Simulation summary

formula, system, method, remark, "log10 of the net rate per site in s⁻¹ at 150 °C, ignoring competing reactions", "log10 of the net rate per site in s⁻¹ at 250 °C, ignoring competing reactions", "log10 of the net rate per site in s⁻¹ at 350 °C, ignoring competing reactions", "log10 of the net rate per site in s⁻¹ at 450 °C, ignoring competing reactions"
amorphous SiO2 with 4.1 × 10¹⁴ F atoms/cm², "reaction F* + MoCl5 → Cl* + MoFCl4, 1.45 nm² periodic slab, gas held at 10 Pa", transition-state theory on HSE06-D3(BJ)//r²SCAN+rVV10, r2SCAN+rVV10 missed its lab check on sticking probabilities; one patch of a glass that a learned potential made; the slab has a lower form, -7.6, -6.4, -5.6, -4.9